Compound; System; Functional; Remark; Result
amorphous multicomponent oxide with In, Ga and Zn cations in a mole ratio of 1:1:2; "nearest metal to an H on metal at an O vacancy holding one H (charge -1; with two electrons trapped on metals)"; HSE06 on r²SCAN geometries; "such values missed their lab check; a learned potential made the glass; most sites may ionize in a larger cell; some sites include a lasting rearrangement of the glass; most sites are probably less stable than at charge +1"; "mean absolute ⁷¹Ga NQCC (C_Q) across 10 sites where that atom is Ga 16.1 MHz; absolute ⁷¹Ga C_Q (lowest of 10 sites where that metal is Ga) 3.8 MHz; ⁷¹Ga nuclear quadrupole coupling constant C_Q (largest absolute value, 10 sites with Ga in that position) 30.0 MHz; 1σ spread in the absolute ⁷¹Ga quadrupole coupling constant C_Q across 10 sites where the atom is Ga 7.3 MHz"
amorphous InGaO_x (In/Ga = 1/5); nearest metal to an H on metal at interstitial H (charge -1); DFT (r2SCAN); "such values missed their lab check; a learned potential made the glass; some sites include a lasting rearrangement of the glass; most sites probably have a lower form"; "mean absolute ⁷¹Ga NQCC (C_Q) across 29 sites where that atom is Ga 22.8 MHz; absolute ⁷¹Ga C_Q (lowest of 29 sites where that metal is Ga) 6.3 MHz; ⁷¹Ga nuclear quadrupole coupling constant C_Q (largest absolute value, 29 sites with Ga in that position) 35.9 MHz; 1σ spread in the absolute ⁷¹Ga quadrupole coupling constant C_Q across 29 sites where the atom is Ga 9.7 MHz; mean abs. C_Q(⁷¹Ga), 14 GaO_3H_1 sites 25.6 MHz; mean abs. C_Q(⁷¹Ga), 11 GaO_4H_1 sites 21.8 MHz"
amorphous In-Ga oxide (In:Ga = 3:1); "metal with a share of the trapped electrons at interstitial H (charge -1; with two electrons trapped on metals)"; LAK on r²SCAN geometries; "such values missed their lab check; a learned potential made the glass; some sites may ionize in a larger cell; some sites aren't minima in HSE06; some sites include a lasting rearrangement of the glass; most sites are probably less stable than at charge +1"; "mean absolute ⁷¹Ga NQCC (C_Q) across 8 sites where that atom is Ga 17.1 MHz; absolute ⁷¹Ga C_Q (lowest of 8 sites where that metal is Ga) 14.0 MHz; ⁷¹Ga nuclear quadrupole coupling constant C_Q (largest absolute value, 8 sites with Ga in that position) 22.5 MHz; 1σ spread in the absolute ⁷¹Ga quadrupole coupling constant C_Q across 8 sites where the atom is Ga 3.2 MHz"
amorphous multicomponent oxide with In, Ga and Zn cations in a mole ratio of 2:3:1; "metal with a share of the trapped electrons at interstitial H (charge -1; with two electrons trapped on metals)"; LAK on r²SCAN geometries; "such values missed their lab check; a learned potential made the glass; some sites may ionize in a larger cell; some sites aren't minima in HSE06; most sites include a lasting rearrangement of the glass; most sites are probably less stable than at charge +1"; "mean absolute ⁷¹Ga NQCC (C_Q) across 20 sites where that atom is Ga 24.0 MHz; absolute ⁷¹Ga C_Q (lowest of 20 sites where that metal is Ga) 11.4 MHz; ⁷¹Ga nuclear quadrupole coupling constant C_Q (largest absolute value, 20 sites with Ga in that position) 39.2 MHz; 1σ spread in the absolute ⁷¹Ga quadrupole coupling constant C_Q across 20 sites where the atom is Ga 7.3 MHz"